Computed values

CdPb4S5 (space group Immm) was studied in HSE, where its calculated E_gap equals 1.1 eV.
ZrPt8 (space group I4/mmm) (cell parameters taken from WPt8) was studied in PET-OMat-S (machine-learned potential), where its wavenumber of the lowest-lying optical phonon at the Brillouin zone centre (negative if imaginary) equals 98.42 1/cm.
Within PET-MAD-S 1.6 (machine-learned potential), Ag2ScInS4 (space group I-4) is found to have a V/N of 24 Å³/atom.
ordered Cd0.25Hg0.75Te (space group I-42m) (at a pressure of 2 GPa) was studied in CHGNet 0.3.0 (machine-learned potential) (remark: without LO-TO splitting), where its maximum zone-center phonon frequency (no LO-TO splitting) equals 121 1/cm.
Within HSE, Na2LiSb (space group F-43m) (remark: without LO-TO splitting) is found to have a maximum zone-center phonon frequency (no LO-TO splitting) of 252 1/cm.
LaNiBi (space group P6_3/mmc) was studied in HSE, where its wavenumber of the lowest-lying optical phonon at the Brillouin zone centre (negative if imaginary) equals -35.24 1/cm.
Within DFT-LDA, BaLu2O3 (space group P-3m1) is found to have a density of states within about 0.2 eV of the Fermi energy of 0.369 states/eV per atom.
Within r²SCAN-L, C5N4 (space group R3c) (at a pressure of 1 GPa) is found to have a calculated minimum direct band gap of 5.885 eV.
Within r²SCAN, Be4S3O (space group P-43m) is found to have a Γ-point frequency of the computational cell's topmost phonon branch of 712.9 1/cm and a ΔE_mix vs. F-43m BeS and F-43m BeO of 198.6 meV/atom.
Within PET-OMat-S (machine-learned potential), Ba3Pt3Al2ZnIn3 (space group Cm) is found to have a V/N of 27 Å³/atom.
V4PtZn (space group P4/mmm) was studied in LDA (VWN), where its density of states within about 0.2 eV of the Fermi energy equals 1.047 states/eV per atom.
CH5NO2 (space group Pc) (at a pressure of 1 GPa) was studied in HSE06+D3(BJ), where its calculated minimum direct band gap equals 6.632 eV.
Within SOGGA, MgLa2Y (space group P4mm) ((001) biaxial strain, ε = +0.8%) (remark: without LO-TO splitting) is found to have a maximum zone-center phonon frequency (no LO-TO splitting) of 208 1/cm.
Within TPSS, Cr2PdNi3P3 (space group Amm2) is found to have a calculated E_gap of 0.0 eV.
Within GGA-PBEsol, LiLa2CuO2S2 (space group P-4m2) ((100) biaxial strain, ε = +1.6%) is found to have a strain energy of 4.256 meV/atom and an average in-plane stress (σxx + σyy)/2 (tensile > 0) of 2.524 GPa.
Na3LiCl2I2 (space group C2) was studied in GGA-PBEsol, where its V/N equals 33 Å³/atom.
Within r²SCAN, CaTaVO6 (space group Cm) is found to have an average nearest-neighbor distance around V (CN = 5) of 1.867 Å and an average nearest-neighbor distance around Ta (CN = 5) of 1.959 Å.
Within r²SCAN, Ti2Co2Ag (space group Immm) (remark: doubtful) is found to have an E_f of 0.0 eV per atom.
Within r²SCAN, Ta5Ru (space group C2/m) (+1.5% uniaxial strain along [010]) is found to have a d_max from Ta to its first coordination shell of 3.296 Å and a mean strain normal to the load axis of -0.504 %.
ordered Hf0.5Zr0.5O2 (space group I-4m2) ((001) biaxial strain, ε = +0.75%) was studied in HSE, where its calculated minimum direct band gap equals 5.876 eV.
AgIn2 (space group P4/mmm) was studied in AM05 (remark: doubtful), where its average Fermi velocity equals 11.09 10⁵ m/s.
Within HSE, Pb4CdSTe4 (space group R-3m) ((0001) biaxial strain, ε = -0.8%) is found to have a cell parameter a of 4.432 Å, a lattice parameter c of 55.07 Å, a mass density of 7.888 g/cm³, an average nearest-neighbor distance ⟨dNN⟩ of 3.109 Å, a shortest Te–X distance (X in the first shell) of 3.052 Å and a d_max from Te to its first coordination shell of 3.242 Å.
Within PBEsol+SOC, Ta2Si (space group I4/mcm) (+3% biaxial strain parallel to (001), zero out-of-plane strain) is found to have a density of states within about 0.2 eV of the Fermi energy of 0.454 states/eV per atom.
Within r²SCAN, SrCaNI (space group P-3m1) ((0001) biaxial strain, ε = -0.5%) is found to have a cell parameter a of 3.886 Å, a lattice parameter c of 15.07 Å, a mass density of 4.526 g/cm³, an average nearest-neighbor distance ⟨dNN⟩ of 2.754 Å, a shortest Sr–X distance (X in the first shell) of 2.614 Å and a d_max from Sr to its first coordination shell of 2.614 Å.
WNb3C3 (space group R3m) was studied in r²SCAN, where its V/N equals 12 Å³/atom.
Within SG4, LaGaZn (space group C2/m) is found to have a V/N of 22 Å³/atom.
La3CoSn (space group Pm-3m) was studied in r²SCAN, where its wavenumber of the lowest-lying optical phonon at the Brillouin zone centre (negative if imaginary) equals 60.22 1/cm.
Within SevenNet-l3i5 (machine-learned potential), HfNb3CN3 (space group P3m1) is found to have a bulk modulus B of 300 GPa.
TiMo3 (space group Fm-3m) was studied in GGA-PBEsol (remark: without LO-TO splitting), where its maximum zone-center phonon frequency (no LO-TO splitting) equals 299 1/cm.
RuNiAg2 (space group Fm-3m) was studied in PET-OMat-S (machine-learned potential), where its c11 equals 121.8 GPa, its c12 equals 144.4 GPa and its c44 equals 85.55 GPa.
TiAs2O6H2 (space group P-3) was studied in rVV10, where its electron effective mass m* equals 1.46 m₀.
Within r²SCAN, GaScInN3 (space group Imm2) is found to have an orientationally averaged effective hole mass (harmonic average) of 0.480 m₀.